DFT results

Within hybrid DFT (HSE06), H_i near the SiO2/Si-strained Si0.5Ge0.5(001) interface (0.6 Å into the amorphous SiO2 from interface 1, bonded to 2 Si at charge +1, bonded to 1 Si at charge -1) (remark: one site in one model) is found to have a net spin moment (charge state +1) of 0.00 μB, a length of the H atom's shortest bond, to Si (charge state +1) of 1.599 Å and an intrinsic atomic orbital (IAO) charge of the H atom (charge state +1) of -0.13 e.

one O atom on free-standing graphene with a divacancy whose 4 rim atoms each carry one H (at its deepest site) was studied in HSE06-D3(BJ) on r2SCAN+rVV10 geometries (remark: a lower state that displaces an atom of the sheet isn't counted), where its net spin moment equals 2 μB.

Within hybrid DFT (HSE06), near-interfacial V_O defect containing 2 added H atoms, a-ZrO2 on a-Al2O3 (0.1 Å into the amorphous Al2O3 from interface 1) (remark: one site in one model) is found to have a net spin moment (charge state -1) of 1 μB and a largest Hirshfeld spin of one atom, on Zr (charge state -1) of 0.47 μB.

Within hybrid DFT (HSE06), a Si vacancy near the interface of SiO2 on 4H-SiC(1-100) (5.6 Å into the 4H-SiC from interface 2, at a site bonded to 4 C) (remark: one site in one model; the defect moves or rebonds away from this site) is found to have a net spin moment (charge state +1) of 1 μB, a shortest distance across the vacancy, C-C (charge state +1) of 1.56 Å and a largest Hirshfeld spin of one atom, on C (charge state +1) of 0.48 μB.

a Ga-site vacancy close to the interface of SiO2 on the polar Al0.25Ga0.75N faces (5.8 Å into the Al0.25Ga0.75N from interface 1, the metal face, (0001), of Al0.25Ga0.75N against SiO2, at a site bonded to 4 N) was studied in hybrid DFT (HSE06) (remark: one site in one model; the defect moves or rebonds away from this site), where its net spin moment (charge state +2) equals 1 μB, its shortest distance across the vacancy, N-N (charge state +2) equals 1.43 Å and its largest Hirshfeld spin of one atom, on N (charge state +2) equals 0.60 μB.

a Si dangling bond (backed by three O) with added Cl near the interface of SiO2 on Si0.75Ge0.25(001) strained to Si (3.6 Å into the amorphous SiO2 from interface 2) was studied in hybrid DFT (HSE06) (remark: one site in one model), where its net spin moment (charge state 0) equals 0.00 μB, its length of the Cl atom's shortest bond, to Si (charge state 0) equals 2.030 Å and its intrinsic atomic orbital (IAO) charge of the Cl atom (charge state 0) equals -0.31 e.

Within hybrid DFT (HSE06), an O vacancy with added F near the interface of amorphous HfO2 on amorphous SiO2 (5.5 Å into the amorphous SiO2 from interface 1) (remark: one site in one model) is found to have a net spin moment (charge state -1) of 0.00 μB, a length of the F atom's shortest bond, to Si (charge state -1) of 1.684 Å and an intrinsic atomic orbital (IAO) charge of the F atom (charge state -1) of -0.59 e.

an N dangling bond (backed by three Ga) with added F near the interface of SiO2 on the polar faces of GaN (1.1 Å into the GaN from interface 2, the N face, (000-1), of GaN against SiO2) was studied in hybrid DFT (HSE06) (remark: one site in one model), where its net spin moment (charge state 0) equals 0.00 μB, its length of the F atom's shortest bond, to N (charge state 0) equals 1.423 Å and its intrinsic atomic orbital (IAO) charge of the F atom (charge state 0) equals -0.17 e.

Within hybrid DFT (HSE06), Zn replacing Al near the interface of an amorphous Al2O3 layer on amorphous In3GaZn2O8 (0.3 Å into the amorphous In3GaZn2O8 from interface 1, at a site bonded to 5 O) (remark: one site in one model) is found to have a net spin moment (charge state -1) of 0.00 μB, a length of the Zn atom's shortest bond, to O (charge state -1) of 1.896 Å and an intrinsic atomic orbital (IAO) charge of the Zn atom (charge state -1) of 1.53 e.

Within hybrid DFT (HSE06), V_O+F near the SiO2-on-Si(001) interface (model 3) (0.3 Å into the Si from interface 1) (remark: one site in one model) is found to have a net spin moment (charge state -1) of 0.00 μB, a length of the F atom's shortest bond, to Si (charge state -1) of 1.617 Å and an intrinsic atomic orbital (IAO) charge of the F atom (charge state -1) of -0.55 e.

Within hybrid DFT (HSE06), the oxygen vacancy near the interface between HfO2 and In-terminated InP(001) (3.3 Å into the amorphous HfO2 from interface 1, the upper cation-terminated (001) face of InP against HfO2, at a site bonded to 4 Hf) (remark: one site in one model) is found to have a net spin moment (charge state +1) of 1 μB, a shortest distance across the vacancy, Hf-Hf (charge state +1) of 3.38 Å and a largest Hirshfeld spin of one atom, on Hf (charge state +1) of 0.37 μB.

Within hybrid DFT (HSE06), Si on Hf's site near the interface of amorphous HfO2 on amorphous In3GaZn2O8 (1.5 Å into the amorphous HfO2 from interface 1, at a site bonded to 6 O) (remark: one site in one model) is found to have a net spin moment (charge state 0) of 0.00 μB, a length of the Si atom's shortest bond, to O (charge state 0) of 1.645 Å and an intrinsic atomic orbital (IAO) charge of the Si atom (charge state 0) of 1.71 e.

Within hybrid DFT (HSE06), O on N's site with added H near the interface of Al2SiO5 on GaN(0001) (4.1 Å into the GaN from interface 1, the Ga face, (0001), of GaN against Al2SiO5) (remark: one site in one model; its depth differs with its charge) is found to have a net spin moment (charge state +2) of 0.00 μB.

Within hybrid DFT (HSE06), oxygen interstitial close to the amorphous HfO2/amorphous InGa3Zn2O8 interface (6.3 Å into the amorphous InGa3Zn2O8 from interface 1, bonded to 1 Ga + 1 O at charge +1, bonded to 1 Ga + 1 In + 2 Zn at charge -2) (remark: one site in one model) is found to have a net spin moment (charge state +1) of 1 μB, a length of the O atom's shortest bond, to O (charge state +1) of 1.297 Å, an intrinsic atomic orbital (IAO) charge of the O atom (charge state +1) of -0.18 e and a largest Hirshfeld spin of one atom, on O (charge state +1) of 0.53 μB.

Within hybrid DFT (HSE06), a near-interface O vacancy complexed with 2 H atoms at o-Hf0.5Zr0.5O2(100)/a-Al2O3 (0.7 Å into the amorphous Al2O3 from interface 1) (remark: one site in one model; the passivant doesn't stay bonded at the defect) is found to have a net spin moment (charge state +4) of 0.00 μB.

near-interfacial V_O in an amorphous La2O3/HfO2 bilayer, both layers amorphous (4.9 Å into the amorphous La2O3 from interface 1, at a site bonded to 4 La) was studied in hybrid DFT (HSE06) (remark: one site in one model), where its net spin moment (charge state +1) equals 1 μB, its shortest distance across the vacancy, La-La (charge state +1) equals 3.73 Å and its largest Hirshfeld spin of one atom, on La (charge state +1) equals 0.25 μB.